Computed values

Calculations on a neutral vacancy on the niobium sublattice (next to 10 Nb and 4 Ti) in TiNb$_{2}$Mo$_{3}$ in Cmm2 (24-atom supercell) with DFT-r2SCAN yield a DOS within ~0.4 eV of E$_{F}$ of 0.879 states/eV per atom.

With DFT-r2SCAN, we obtain for an iron dopant on a palladium site in B2 PdAl (1/16 substitution) a DOS within ~0.4 eV of E$_{F}$ of 0.336 states/eV per atom, a spin polarization near E$_{F}$ of -4.34 %, a total magnetic moment per cell of 2.038 μ_B and a largest on-site spin moment of 2.056 μ_B.